Compound; Symmetry; Case; Theory; Remark; Result
gas-phase reaction Ga(OiPr) → Ga + OiPr; -; -; a collision-limit estimate on ωB97M-V//PBE0-D3(BJ); not checked against measurements; "log10 k∞ (s⁻¹), upper bound, 200 °C -27.7; log10 k∞ (s⁻¹), upper bound, 300 °C -20.0; log10 k∞ (s⁻¹), upper bound, 400 °C -14.6"
IrAl; Pm-3m; freestanding (111) thin film (t = 0.78 nm), 9 atomic layers, Al-terminated on both sides, T = 300 K, transport along [10-1]; r2SCAN meta-GGA; not checked against measurements; "width-normalized ballistic conductance at ΔEF = -0.2 eV 6.99 G₀/nm; width-normalized ballistic conductance at ΔEF = -0.1 eV 6.69 G₀/nm; width-normalized ballistic conductance at ΔEF = +0.1 eV 5.96 G₀/nm; width-normalized ballistic conductance at ΔEF = +0.2 eV 6.01 G₀/nm"
amorphous form of In₂O₃; -; "O atom (bonded to 3 In; 3.92 Å from the defect) at interstitial H (charge -1; as a hydroxyl; nearest metals In at 2.6 Å, In at 2.6 Å, In at 2.8 Å, In at 2.9 Å and In at 3.0 Å)"; r2SCAN meta-GGA; "not checked against measurements; a learned potential made the glass; it may ionize in a larger cell; metals trap two of the electrons, and in HSE06 such forms are almost never as stable as charge +1; includes a lasting rearrangement of the glass; without the cell's charged background, about 0.2 eV higher per unit of positive charge; with the core hole its sign may differ"; "initial-state O 1s core-level binding energy shift relative to the O average in the defect-free film -0.38 eV; ΔEB(O 1s, initial state) with respect to the same site in the defect-free cell 0.22 eV"
N₂H₄* dissociation to 2 NH₂* on Rh(111); -; -; harmonic transition-state theory on optB88-vdW//rev-vdW-DF2; the same calculation in rev-vdW-DF2 missed its lab check on barriers; "log10 kf(200 °C) in s⁻¹ 10.4; log10 kf(300 °C) in s⁻¹ 10.9; log10 kf(400 °C) in s⁻¹ 11.2; log10 of the site-normalized backward rate constant in s⁻¹ at unit coverages, 300 °C -1.1; log10 of the fraction of gas-phase collisions with the surface that lead to reaction at 300 °C 0.0"
gas-phase ion-pair formation e⁻ + MgCl(NEt2) → MgCl⁻ + NEt2⁺ (rearranged) + e⁻; -; -; ωB97M-V//ωB97X-D3(BJ); not checked against measurements; reaction threshold energy from thermochemistry at 0 K 6.53 eV
pristine Ru(0001); -; ordered monolayer of the alkyne C6H10 (R-C≡CH → RCC* + ½ H2, R = butyl), molecular coverage 3.97 nm⁻², 1 per periodic cell; r²SCAN+rVV10 on rev-vdW-DF2 geometries; "this kind of calculation missed its lab check; such changes were mostly too negative"; coating-induced work function change -1.29 eV
aluminium (Al); Fm-3m; interstitial-interstitial H–N complex, supercell, N_sites = 108; r2SCAN meta-GGA; -; d(H–N) in the lowest-energy structure found 2.30 angstrom
strontium–tantalum neutral-atom pair in isolation; -; stationary Ta atom bombarded by Sr at the stated lab energy, classical treatment, repulsive wall only, lowest state found; scalar-relativistic r²SCAN; not checked against measurements; "nuclear stopping cross section at 148 eV 330 eV Å²; nuclear stopping cross section at 445 eV 635 eV Å²; nuclear stopping cross section at 1484 eV 1190 eV Å²; nuclear stopping cross section at 4453 eV 1990 eV Å²"
tetragonal (P42/nmc) ZrO₂ co-doped with 12.5 at.% Gd and 12.5 at.% Nb (cation basis); -; zero pressure, one Zr₂₄Gd₄Nb₄O₆₄ SQS; r²SCAN+rVV10; -; "effective coordination number of oxygen 3.0; average length of bonds to O 2.131 angstrom"
zirconium(IV) silicate (ZrSiO₄); I4₁/amd; point defect Va_Si, charge -3, spin 1/2, about Cs symmetry, nucleus: O with 1 Si at 1.62 Å and 2 Zr at 2.27 to 2.28 Å, 2.23 Å from the atom with the most spin; HSE06 hybrid DFT; this charge is never the stable one; "Fermi contact hyperfine coupling a_iso of ¹⁷O -76.2 MHz; oxygen-17 anisotropic hyperfine constant b, defined by A∥ = a + 2b -13.2 MHz; ¹⁷O CQ -3.81 MHz; ηQ 0.85; Voronoi atomic spin population ρ 0.079 electrons; integrated s spin density inside the atomic PAW sphere 0.009 electrons"
rutile tin(IV) oxide; P4₂/mnm; point defect P_Sn, defect charge of +1; r2SCAN meta-GGA; -; "separation between the phosphorus atom and each of its 4 nearest oxygen atoms 1.76 angstrom; force constant k of the P–O stretch (4 nearest O atoms) 1.3 eV/Å²; phosphorus–oxygen separation for the 5th to 6th closest neighbouring oxygen atoms 1.82 angstrom; P–O stretching force constant for the 5th to 6th nearest O atoms -2.2 eV/Å²"
gaseous TaF4(OSiMe3); -; name: tetrafluoro(trimethylsiloxo)tantalum; ωB97M-V without VV10//ωB97X-D3(BJ); not checked against measurements; rotationally averaged electronic polarisability in the static limit 15.4 Å3